Computed values

Compound  Case  Theory  Remark  Result
hydroxylated α-cristobalite SiO2(101) with 4.9 single silanols per nm²  reaction O-InMe2* + H2O + H2O → O-InMe(OH)* + CH4 + H2O (co-reactant's ligand exchange; following O-H* + InMe3 → O-InMe2* + CH4; the grafted In is bonded to one O and one OH of the surface), 1.63 nm² surface cell  transition-state theory on RPBE//r2SCAN+rVV10  r2SCAN+rVV10 missed its lab check on barriers  log k (base 10, s⁻¹) referenced to the adsorbed state, T = 100 °C 1.3; log k (base 10, s⁻¹) referenced to the adsorbed state, T = 200 °C 3.7; log k (base 10, s⁻¹) referenced to the adsorbed state, T = 300 °C 5.3; log k (base 10, s⁻¹) referenced to the adsorbed state, T = 400 °C 6.5
clean Si(001)-2x1  reaction H2O(g) → OH* + H* (dissociative adsorption) at the two atoms of one dimer (bare Ge and bare Ge), 2.36 nm² surface cell  transition-state theory on RPBE//r2SCAN+rVV10  r2SCAN+rVV10 missed its lab check on barriers; the adsorbed state is at another site  log k (base 10, s⁻¹) referenced to the adsorbed state, T = 400 °C 5.3; log k (base 10, s⁻¹) referenced to the adsorbed state, T = 600 °C 7.0; log k (base 10, s⁻¹) referenced to the adsorbed state, T = 800 °C 8.0
H-passivated Si(100)-(2×1), each dimer atom bonded to one H  reaction Si-H* + HfBr4 → Si-HfBr3* + HBr (ligand exchange on a hydrogen-ended surface), 1.18 nm² surface cell  transition-state theory on rev-vdW-DF2//r2SCAN+rVV10  not checked against measurements; the products lie above the transition state  log k (base 10, s⁻¹) referenced to the adsorbed state, T = 300 °C -0.7; log k (base 10, s⁻¹) referenced to the adsorbed state, T = 400 °C 1.5